Simulation summary

Ca1 In1 Mg1 (Pnma, orthorhombic)
functional: r2SCAN+SOC
remark: doubtful: it includes the strain energy of another functional's geometry
formation energy: -0.42 eV per atom

Ti4InGeC2 (P-6m2)
functional: HSE06
remark: doubtful: it includes the strain energy of another functional's geometry
formation energy: -0.88 eV per atom

ordered BeSe0.5Te0.5 (I-42d, tetragonal)
functional: vdW-DF-cx
remark: doubtful: it includes the strain energy of another functional's geometry
formation energy: -0.60 eV per atom

Ca1 Ge1 Pd1 (P2_1/c, monoclinic)
functional: PET-MAD-S 1.6 (machine-learned potential)
formation energy: -0.82 eV per atom

As1 Sn3 Te2 (C2/m, monoclinic)
functional: r2SCAN
remark: doubtful: it includes the strain energy of another functional's geometry
formation energy: -0.15 eV per atom

Mg4 O16 S1 Te3 (P-43m, cubic)
functional: r2SCAN
formation energy: -1.68 eV per atom

Fe3 Ga4 Mn4 Ni4 Ru1 (P-43m, cubic)
functional: LDA
formation energy: -0.15 eV per atom

Nb4 Rh1 (R-3m, rhombohedral)
functional: r2SCAN-L
remark: doubtful: it includes the strain energy of another functional's geometry
formation energy: -0.15 eV per atom

As4 Fe4 P3 Sb1 (Cm, monoclinic)
functional: MS0
formation energy: -0.31 eV per atom

As2 K1 (C2/m, monoclinic)
functional: LDA
remark: doubtful: it includes the strain energy of another functional's geometry
formation energy: -0.32 eV per atom
measured: As2 K1 (phase not stated): formation enthalpy -127.2 kJ/mol (298 K)

Al4 Au1 Ca4 Ge4 Pd3 (R3m, rhombohedral)
functional: PET-MAD-S 1.6 (machine-learned potential)
formation energy: -0.64 eV per atom

ordered Sb2Se1.5Te1.5 (Immm, orthorhombic)
functional: PET-OMAD-S (machine-learned potential)
formation energy: -0.06 eV per atom